Sc2CuAl in #123
functional: DFT (r2SCAN)
3d-projected local density of states at the Fermi level per eV per scandium atom: 0.89
3d-projected local density of states at the Fermi level per eV per copper atom: 0.14
3p-projected local density of states at the Fermi level per eV per aluminum atom: 0.26

Rb2WO2F4 in #12
functional: DFT (r2SCAN)
EFG Vzz (Rb): 1.09 ×10²¹ V/m²
EFG asymmetry parameter η at the Rb site: 0.54
magnitude of CQ(Rb): 3.53 MHz
position of the highest-frequency peak in the rubidium NQR spectrum: 1.85 MHz
EFG Vzz (W): -103 ×10²¹ V/m²
EFG asymmetry parameter η at the W site: 0.07

CuAlP2Se6 in #146
functional: r2SCAN+rVV10
electron DOS effective mass: 0.34 m_e
conduction band effective density of states Nc at 300 K: 4.9e+18 cm⁻³
energy separation to the next conduction band: 0.83 eV
valence-band hole effective mass: 1.1 m_e
valence-band density-of-states effective mass: 6.0 m_e
300 K effective density of valence-band states NV: 3.7e+20 cm⁻³

PbZnMnF6 in P-31c
functional: hybrid DFT (HSE06)
calculated lowest direct bandgap: 4.70 eV
calculated band gap in the presence of spin-orbit coupling: 4.18 eV

C17H13ClN4O in P-1
functional: r2SCAN+rVV10
conduction-band effective mass: 6.80 m_e

Hf3NiGa2Al3 in P-62m
functional: DFT (r2SCAN)
unscreened free-electron (Drude) plasma energy: 3.39 eV
smallest eigenvalue of the unscreened plasma frequency tensor: 2.77 eV
solar-weighted absorptance of an optically thick sample: 46 %
T_vis of a 10 nm film: 18 %
average imaginary part of the interband relative permittivity (800–2500 nm): 24

TiNbSb in #62
functional: DFT (r2SCAN)
interband imaginary permittivity ε″ at 0.5 eV: 65
interband imaginary permittivity ε″ at 0.75 eV: 44
interband imaginary permittivity ε″ at 1 eV: 36
interband imaginary permittivity ε″ at 1.25 eV: 31
interband imaginary permittivity ε″ at 1.5 eV: 27
interband imaginary permittivity ε″ at 2 eV: 22

Na2CrSiO4(CO3) in P21/m
functional: r2SCAN+U
nearest-neighbour C–O distance: 1.24 Å
nearest-neighbour Si–O distance: 1.63 Å
nearest-neighbour Cr–O distance: 1.84 Å
nearest-neighbour Na–O distance: 2.23 Å

La3Tl in Pm-3m
functional: DFT (r2SCAN)
remark: metallic, and in good metals electrons carry most of the heat
Pugh's ratio B/G: 1.65
longitudinal elastic wave velocity (vl): 2.89 km s⁻¹
shear sound velocity: 1.67 km s⁻¹
Debye velocity: 1.86 km s⁻¹
Debye characteristic temperature: 173 K
κph,min: 0.34 W m⁻¹ K⁻¹

KCmO2 in #166
functional: DFT (r2SCAN)
E_above_hull: 0.0 meV/atom
cohesive energy of the solid: 5.35 eV atom⁻¹
mass per unit volume: 7.64 g/cm3
total magnetization: 0.00 μB per formula unit
ΔEf with SOC: -2.754 eV atom⁻¹

Ce2Br3Cl2 in #12
functional: r2SCAN+U
V/N: 30.6 A^3/atom

LiAg2CeCl8 in #10
functional: r2SCAN+rVV10
formation energy: -1.54 eV atom⁻¹